Calculated properties

free-standing monolayer 1H-WS2 with two neighbouring S vacancies in the upper face, supercell containing 79 atoms, periodic in-plane / r2SCAN+rVV10 / highest filled level relative to the vacuum (upper face) -5.89 eV / lowest empty level relative to the vacuum (upper face) -4.60 eV
single Pd atom on freestanding monolayer h-BN with one B vacancy, landing site, 71 atoms in the sheet supercell / r2SCAN+rVV10 / highest filled level relative to the vacuum (on the atom's side) -4.59 eV / lowest empty level relative to the vacuum (on the atom's side) -4.10 eV
Au/1H-WSe2 monolayer with one upper-face Se monovacancy (one Au atom, no substrate), at its adsorption site for approach from above, sheet supercell of 80 atoms / HSE06+rVV10 on r2SCAN+rVV10 geometries / highest filled level relative to the vacuum (on the atom's side) -4.64 eV / lowest empty level relative to the vacuum (on the atom's side) -3.90 eV
one Ti atom on free-standing pristine monolayer 1H-WSe2, at 6% biaxial tension, landing site, 81 atoms in the sheet supercell / r2SCAN+rVV10 (remark: the spin state depends on the k-mesh) / highest filled level relative to the vacuum (on the atom's side) -4.15 eV / lowest empty level relative to the vacuum (on the atom's side) -3.97 eV
single Au adatom on free-standing monolayer h-BN with one B monovacancy under 4% biaxial tensile strain, landing site, 71 atoms in the sheet supercell / r2SCAN+rVV10 / highest filled level relative to the vacuum (on the atom's side) -5.53 eV / lowest empty level relative to the vacuum (on the atom's side) -4.08 eV
one Hf adatom on a free-standing one-layer h-BN sheet with a single B vacancy whose 3 rim atoms are O in place of the host atoms, landing site, 71 atoms in the sheet supercell / r2SCAN+rVV10 / highest filled level relative to the vacuum (on the atom's side) -2.80 eV / lowest empty level relative to the vacuum (on the atom's side) -1.83 eV
one Ta atom on free-standing pristine monolayer 1T-ZrS2, where it lands, in a periodic sheet of 48 atoms / HSE06+rVV10 on r2SCAN+rVV10 geometries / highest filled level relative to the vacuum (on the atom's side) -5.57 eV / lowest empty level relative to the vacuum (on the atom's side) -4.88 eV
one Ru atom on free-standing pristine monolayer 1H-MoTe2, where it lands, in a periodic sheet of 63 atoms / r2SCAN+rVV10 / highest filled level relative to the vacuum (on the atom's side) -4.80 eV / lowest empty level relative to the vacuum (on the atom's side) -3.99 eV
single Ag atom on freestanding pristine monolayer 1T-ZrS2, landing site, 48 atoms in the sheet supercell / r2SCAN+rVV10 (remark: the spin state depends on the k-mesh) / highest filled level relative to the vacuum (on the atom's side) -5.01 eV / lowest empty level relative to the vacuum (on the atom's side) -4.92 eV
single Cu atom on freestanding pristine monolayer 1T-PtS2, landing site, 48 atoms in the sheet supercell / r2SCAN+rVV10 (remark: the spin state depends on the k-mesh) / highest filled level relative to the vacuum (on the atom's side) -5.17 eV / lowest empty level relative to the vacuum (on the atom's side) -4.84 eV
one Ta atom on suspended single-layer 1H-MoS2 with a pair of neighbouring V_S in the upper face, at its adsorption site for approach from above, sheet supercell of 79 atoms / HSE06+rVV10 on r2SCAN+rVV10 geometries / highest filled level relative to the vacuum (on the atom's side) -5.56 eV / lowest empty level relative to the vacuum (on the atom's side) -4.48 eV
single Y atom on freestanding pristine hexagonal bilayer SiO2, landing site, 84 atoms in the sheet supercell / r2SCAN+rVV10 / highest filled level relative to the vacuum (on the atom's side) -2.48 eV / lowest empty level relative to the vacuum (on the atom's side) -2.39 eV
single Au atom on freestanding 1H-WS2 monolayer with two adjacent S column vacancies (four S atoms missing), landing site, 77 atoms in the sheet supercell / r2SCAN+rVV10 / highest filled level relative to the vacuum (on the atom's side) -5.22 eV / lowest empty level relative to the vacuum (on the atom's side) -4.80 eV
one Zn atom on suspended single-layer 1H-MoS2 with a pair of neighbouring V_S in the upper face, at its adsorption site for approach from above, sheet supercell of 79 atoms / r2SCAN+rVV10 / highest filled level relative to the vacuum (on the atom's side) -5.49 eV / lowest empty level relative to the vacuum (on the atom's side) -4.90 eV
Ni adatom on free-standing single-layer 1T-PtSe2 with a V_Pt monovacancy, at its adsorption site for approach from above, sheet supercell of 47 atoms / r2SCAN+rVV10 / highest filled level relative to the vacuum (on the atom's side) -5.40 eV / lowest empty level relative to the vacuum (on the atom's side) -4.73 eV
Ti adatom on free-standing 1H-MoSe2 monolayer with a MoSe_3 vacancy cut from the upper face, one Mo removed with three of its Se neighbours, at its adsorption site for approach from above, sheet supercell of 77 atoms / HSE06+rVV10 on r2SCAN+rVV10 geometries / highest filled level relative to the vacuum (on the atom's side) -5.74 eV / lowest empty level relative to the vacuum (on the atom's side) -4.72 eV
Cs/1H-WS2 monolayer with one upper-face S monovacancy (one Cs atom, no substrate), at its adsorption site for approach from above, sheet supercell of 80 atoms / HSE06+rVV10 on r2SCAN+rVV10 geometries / highest filled level relative to the vacuum (on the atom's side) -4.32 eV / lowest empty level relative to the vacuum (on the atom's side) -3.27 eV
one Ru atom on free-standing pristine hexagonal bilayer SiO2, where it lands, in a periodic sheet of 84 atoms / r2SCAN+rVV10 / highest filled level relative to the vacuum (on the atom's side) -4.86 eV / lowest empty level relative to the vacuum (on the atom's side) -3.34 eV
single Sr atom on freestanding pristine monolayer 1H-MoSe2, landing site, 81 atoms in the sheet supercell / r2SCAN+rVV10 (remark: the spin state depends on the k-mesh) / highest filled level relative to the vacuum (on the atom's side) -3.55 eV / lowest empty level relative to the vacuum (on the atom's side) -3.47 eV
free-standing monolayer h-BN with a four-atom hole (one N and its three neighbours) whose 6 rim atoms each carry one H, plus one adsorbed Sb atom, landing site, 74 atoms in the sheet supercell / r2SCAN+rVV10 / highest filled level relative to the vacuum (on the atom's side) -5.89 eV / lowest empty level relative to the vacuum (on the atom's side) -3.41 eV
one Li atom on free-standing monolayer 1H-WSe2 with two Se vacancies, one in each face and as close as they can be, where it lands, in a periodic sheet of 79 atoms / r2SCAN+rVV10 / highest filled level relative to the vacuum (on the atom's side) -4.37 eV / lowest empty level relative to the vacuum (on the atom's side) -3.92 eV
Fe/1H-WSe2 monolayer with one upper-face Se monovacancy (one Fe atom, no substrate), at its adsorption site for approach from above, sheet supercell of 80 atoms / HSE06+rVV10 on r2SCAN+rVV10 geometries / highest filled level relative to the vacuum (on the atom's side) -4.74 eV / lowest empty level relative to the vacuum (on the atom's side) -3.85 eV
Co adatom on free-standing 1H-MoSe2 monolayer with a MoSe_6 vacancy, one Mo removed with all six nearest Se, landing site, 74 atoms in the sheet supercell / HSE06+rVV10 on r2SCAN+rVV10 geometries / highest filled level relative to the vacuum (on the atom's side) -5.57 eV / lowest empty level relative to the vacuum (on the atom's side) -4.80 eV
one Ru adatom on a free-standing one-layer h-BN sheet with a single B vacancy whose 3 rim atoms are O in place of the host atoms, landing site, 71 atoms in the sheet supercell / HSE06+rVV10 on r2SCAN+rVV10 geometries / highest filled level relative to the vacuum (on the atom's side) -4.53 eV / lowest empty level relative to the vacuum (on the atom's side) -2.41 eV
single Ga atom on freestanding pristine monolayer 1T-SnS2, landing site, 48 atoms in the sheet supercell / r2SCAN+rVV10 (remark: the spin state depends on the k-mesh) / highest filled level relative to the vacuum (on the atom's side) -5.12 eV / lowest empty level relative to the vacuum (on the atom's side) -5.01 eV
free-standing monolayer 1H-MoS2 with one S vacancy in the upper face, at 4% biaxial tension, supercell containing 80 atoms, periodic in-plane / HSE06+rVV10 on r2SCAN+rVV10 geometries / highest filled level relative to the vacuum (upper face) -6.14 eV / lowest empty level relative to the vacuum (upper face) -5.00 eV
individual Re atom on a free-standing 1H-WSe2 membrane with a single-atom W vacancy, at its adsorption site for approach from above, sheet supercell of 80 atoms / HSE06+rVV10 on r2SCAN+rVV10 geometries / highest filled level relative to the vacuum (on the atom's side) -4.52 eV / lowest empty level relative to the vacuum (on the atom's side) -3.60 eV
single Sc atom on freestanding pristine monolayer 1H-WS2, landing site, 81 atoms in the sheet supercell / HSE06+rVV10 on r2SCAN+rVV10 geometries / highest filled level relative to the vacuum (on the atom's side) -3.82 eV / lowest empty level relative to the vacuum (on the atom's side) -3.45 eV
one Cr atom on free-standing monolayer h-BN with a six-atom hole (one ring), where it lands, in a periodic sheet of 66 atoms / HSE06+rVV10 on r2SCAN+rVV10 geometries / highest filled level relative to the vacuum (on the atom's side) -5.81 eV / lowest empty level relative to the vacuum (on the atom's side) -3.39 eV
single In atom on freestanding pristine monolayer 1T-HfSe2, landing site, 48 atoms in the sheet supercell / HSE06+rVV10 on r2SCAN+rVV10 geometries (remark: the spin state depends on the k-mesh) / highest filled level relative to the vacuum (on the atom's side) -4.63 eV / lowest empty level relative to the vacuum (on the atom's side) -4.40 eV
single Rh atom on freestanding monolayer h-BN with one B vacancy, landing site, 71 atoms in the sheet supercell / r2SCAN+rVV10 / highest filled level relative to the vacuum (on the atom's side) -5.11 eV / lowest empty level relative to the vacuum (on the atom's side) -2.88 eV
one Sn atom on free-standing monolayer h-BN with a single N vacancy, where it lands from above, in a periodic sheet of 71 atoms / r2SCAN+rVV10 / highest filled level relative to the vacuum (on the atom's side) -4.82 eV / lowest empty level relative to the vacuum (on the atom's side) -3.72 eV